{"formula": "NiSi₂(111)/α-quartz SiO₂(0001) coincidence interface with Si and O terminations respectively, As on a Si site", "case": "solute on an Si site, 2.0 Å from the interface, 0.88 nm²/solute, 7:4 matched surface cells, rotated 19.1°, SiO₂ strained by 2.4%/2.4%", "xc": "r2SCAN", "remark": "not checked against measurements; an idealized interface, with no sites tried inside the SiO2; the partner has distorted", "segregation energy relative to a substitutional site in bulk NiSi₂ (negative = favorable segregation) [eV]": -0.96}
{"formula": "Mn substituting for Ni at the Σ11 (113)[1-10] symmetric tilt grain boundary in fluorite NiSi2", "case": "one solute atom per 0.72 nm²", "xc": "r2SCAN", "remark": "not checked against measurements", "energy of the solute at its most stable segregation site minus that on a substitutional site in bulk NiSi₂ [eV]": 0.63}
{"formula": "P on the Ni site at the CSL interface between Si-terminated NiSi₂(111) and Ta-terminated TaN(0001) in the WC structure", "case": "on the highest-compression Ni site, 1 solute per 0.88 nm², 7:12 surface-cell ratio, 10.9° in-plane rotation, TaN under -1% and -1% strain", "xc": "r2SCAN", "remark": "not checked against measurements; an idealized interface, with no sites tried inside the TaN", "segregation energy relative to a substitutional site in bulk NiSi₂ (negative = favorable segregation) [eV]": -0.34}